First-principles data

Compound & Space group & Case & Method & Remark & Result \\
\hline
Y2SeH4 & R-3m & - & r2SCAN-L & - & electron effective mass 0.58 electron masses \\
Ca$_2$P (calcium phosphide) & R$\bar{3}$m & - & HSE06+D3(BJ) & - & density of states within about 0.4 eV of the Fermi level 0.424 states/eV per atom; highest zone-centre vibration of the computed cell 302.9 cm⁻¹ \\
HgZn$_2$S$_2$Te & P3m1 & - & PET-MAD-S 1.6 (machine-learned potential) & - & volume 24.5 Å³ per atom \\
LiLa2CuO2S2 & P-4m2 & +0.8% biaxial strain in the (100) plane & r²SCAN & - & static dielectric constant 19.5 \\
Ca$_2$AlTaO$_6$ (calcium aluminum tantalum oxide) & Fm$\bar{3}$m & - & HSEsol & - & computed band gap 5.07 eV \\
In4AlGaN6 & Pm & +2% uniaxial strain along [100] & HSE06 & - & volume 13.9 Å³ per atom \\
stannite-type Ag$_2$ZnSnS$_4$ & - & biaxial ε$_∥$ = -1%, (110) plane & HSE06 & - & computed smallest direct gap 1.377 eV; energy relative to the unstrained cell 1.504 meV/atom; mean in-plane stress, positive in tension -1.035 GPa \\
In$_4$AlP$_2$As$_3$ & R3m & - & HISS & - & computed band gap 1.40 eV \\
NaIn$_3$P$_2$Te$_2$ & P$\bar{4}$m2 & (001) in-plane biaxial strain of -3%, no out-of-plane cell relaxation & CHGNet 0.3.0+D3(BJ) (machine-learned potential) & without LO-TO splitting & highest zone-center phonon 253 cm⁻¹ \\
Ca-Ni-Au compound CaNiAu & Imma & - & AM05 & - & density of states within about 0.2 eV of the Fermi level 0.476 states/eV per atom \\
Ba3MgN & Pm-3m & - & r²SCAN & - & formation energy -0.27 eV per atom \\
Pt-Au compound PtAu & P4/nmm & superlattice, 4/4 stacking & EAM (force field) & - & volume 16.1 Å³ per atom \\
MgIn$_2$HfO$_6$ (magnesium indium hafnium oxide) & R3 & - & HSE06 & - & formation energy -2.41 eV per atom \\
SrNbO$_2$ (strontium niobium oxide) & R$\bar{3}$m & - & PBEsol & - & computed band gap 0.00 eV \\
Pt7Sn & Fm-3m & - & r2SCAN-L & - & volume 16.2 Å³ per atom \\
Sr$_2$CAs$_2$ClBr & Cm & - & r²SCAN & - & lowest optical phonon at the zone centre (negative if imaginary) 37.36 cm⁻¹ \\
Fr2KInH2F4 & I4/mmm & - & rev-vdW-DF2 & - & computed band gap 4.78 eV \\
Ba$_2$La$_4$SO$_7$ & R3m & biaxial ε$_∥$ = +3%, (0001) plane & HSE06 & - & strain normal to the (0001) plane -2.090 % \\
Ag$_2$In$_2$SeTe$_3$ & C2 & - & r²SCAN & - & formation energy -0.41 eV per atom \\
SrV$_2$O$_6$ (strontium vanadium oxide) & C2/m & - & WC & - & computed band gap 2.86 eV \\
Fr$_2$AsOCl$_4$F & I4mm & - & r²SCAN & - & computed band gap 2.33 eV \\
ordered HgS$_{0.25}$Te$_{0.75}$ & C2/m & - & HSE06 & - & volume 26.5 Å³ per atom \\
LuZrSbO$_6$ & P312 & - & vdW-DF2 & - & elastic constant C33 156.9 GPa; elastic constant C44 79.61 GPa; Poisson's ratio (Hill average) 0.279; longitudinal speed of sound in a polycrystal 5.985 km/s; transverse speed of sound in a polycrystal 3.313 km/s; elastic Debye temperature 457.2 K \\
CdB$_2$O$_4$ & Cccm & - & PBEsol & - & static dielectric constant 11.2 \\
ordered Hf$_{0.5}$Zr$_{0.5}$O$_2$ & I4$_1$/a & - & PET-MAD-S 1.6 (machine-learned potential) & - & mean lattice thermal conductivity at 300 K 3.160 W/(m K); lattice thermal conductivity across the c axis at 300 K 3.589 W/(m K); lattice thermal conductivity along the c axis at 300 K 2.302 W/(m K); mean lattice thermal conductivity at 300 K with a single isotope of each element 3.164 W/(m K) \\
Zr-Ta-Pt compound ZrTaPt & P4/nmm & - & PBEsol & - & bulk modulus 170 GPa \\
Sc-Mn-Ir-Sn compound Sc$_2$MnIr$_2$Sn & P$\bar{3}$m1 & - & MACE-MPA-0 (machine-learned potential) & - & shear modulus (Hill average) 44.31 GPa; Young's modulus (Hill average) 118.0 GPa; elastic constant C11 208.4 GPa; elastic constant C12 78.00 GPa; elastic constant C13 64.90 GPa; elastic constant C33 215.0 GPa \\
TlSbF$_6$ & R$\bar{3}$m & +3% shear, axes [1$\bar{1}$00] and [11$\bar{2}$0] & PBEsol & - & energy relative to the unstrained cell 0.283 meV/atom; shear stress 0.185 GPa \\
MgZn$_3$Te$_2$SSe & Amm2 & - & PBEsol & - & computed band gap 0.97 eV \\
MnIrTe (manganese iridium telluride) & F$\bar{4}$3m & - & HSE06 & - & formation energy -0.36 eV per atom \\
KBaBiI$_6$ (potassium barium bismuth iodide) & P312 & - & r2SCAN+SOC & doubtful & electron effective mass 1.09 electron masses \\
TaCo$_3$S$_4$ (tantalum cobalt sulfide) & P$\bar{4}$3m & - & SCAN & not the ground state & computed band gap 0.00 eV \\